Simulation summary

Calculations on ZrTi3N4 (C2/m) (-0.75% uniaxial strain along [001]) with GFN1-xTB (tight binding) yield an average volume per atom of 9 Å^3/atom. With SevenNet-0 (machine-learned potential), we obtain for Ta₂O₅ (Cmmm) an energy relative to the C2/c phase of -13.50 meV per atom. Calculations on Sn3Si5Ge8 (Cm) (Cm order with 50% unlike pairs) with revTPSS (remark: doubtful: it includes the strain energy of another functional's geometry) yield a formation energy from the elements of 0.1 eV/atom. Calculations on Cs₂NaFeF₆ (Fm3̄m) (-1.5% biaxial strain parallel to (001)) with PBEsol yield a maximum atom-resolved spin moment of 4.114 μ_B, an E_strain of 1.952 meV per atom and an average in-plane normal stress (+ tensile, − compressive) of -1.064 GPa. With LDA+U, we obtain for Li₃Os₃PdO₈ (R3̄m) (remark: doubtful: differences from other cells or methods may come from unequal k-meshes, smearings or other settings) a D(E) averaged from about 0.4 eV below to about 0.4 eV above E_F of 0.621 states/eV per atom, a DOS spin polarization near E_F of -11.88 % and a maximum atom-resolved spin moment of 0.943 μ_B. Calculations on WSTe (R3m) (at 2 GPa) with PBE+D3(BJ) yield a lattice parameter a of 3.304 Å, a lattice parameter c of 18.75 Å, a mass per unit volume of 9.653 g/cm3, an average nearest-neighbor distance ⟨d_NN⟩ of 2.515 Å and an avg. NN distance at the W site (6 neighbors) of 2.564 Å. Calculations on GaAlP2 (P-4m2) (-0.75% uniaxial strain along [100]) with rSCAN yield an E_strain of 0.570 meV per atom and a σ (uniaxial, tension positive) of -1.183 GPa. With HSE06@PBE, we obtain for InGaPAs (R3m) (+1% biaxial strain in the (0001) plane) (remark: doubtful: a single step from semilocal orbitals may not be sound here) a calculated band gap E_g of 0.5 eV.